Simulation summary

According to HSE06-D3(BJ)//r²SCAN+rVV10, a neutral In atom on Al's site in clean (11-20) AlN (1.07 nm² cell) (remark: r2SCAN+rVV10 missed its lab check) has a segregation energy from the fifth atomic layer to the top atomic layer (negative if favourable) of -0.65 eV, a segregation energy from the fifth atomic layer to the second atomic layer (negative if favourable) of -0.02 eV, a segregation energy from the fifth atomic layer to the third atomic layer (negative if favourable) of -0.11 eV and a segregation energy from the fifth atomic layer to the fourth atomic layer (negative if favourable) of 0.03 eV.
According to rev-vdW-DF2//r²SCAN+rVV10, a neutral B atom on C's site in H-covered 4H-SiC(000-1) (0.98 nm² cell) (remark: r2SCAN+rVV10 missed its lab check) has a segregation energy from the fifth atomic layer to the top atomic layer (negative if favourable) of -0.24 eV, a ΔE_seg from the 5th to the 3rd atomic layer (negative favours segregation) of -0.02 eV and a segregation energy from the fifth atomic layer to the top atomic layer, with that site's H gone to the gas as ½ H2 (negative if favourable) of 0.79 eV.
According to RPBE//r²SCAN+rVV10, a neutral Sn atom on Si's site in (11-20)-oriented 4H-SiC with its surface capped by H atoms (1.07 nm² cell) (remark: r2SCAN+rVV10 missed its lab check) has a segregation energy from the fifth atomic layer to the top atomic layer (negative if favourable) of -0.81 eV, a segregation energy from the fifth atomic layer to the second atomic layer (negative if favourable) of -0.22 eV, a segregation energy from the fifth atomic layer to the third atomic layer (negative if favourable) of -0.06 eV and a segregation energy from the fifth atomic layer to the fourth atomic layer (negative if favourable) of 0.00 eV.
According to rev-vdW-DF2//r²SCAN+rVV10, a neutral Ge atom on Ga's site in clean GaN (11-20) facet (1.14 nm² cell) (remark: r2SCAN+rVV10 missed its lab check; the reference has a trapped carrier, so it depends on that one's depth) has a segregation energy from the fifth atomic layer to the top atomic layer (negative if favourable) of -1.21 eV, a segregation energy from the fifth atomic layer to the second atomic layer (negative if favourable) of -0.51 eV, a ΔE_seg from the 5th to the 3rd atomic layer (negative favours segregation) of -0.32 eV and a segregation energy from the fifth atomic layer to the fourth atomic layer (negative if favourable) of -0.13 eV.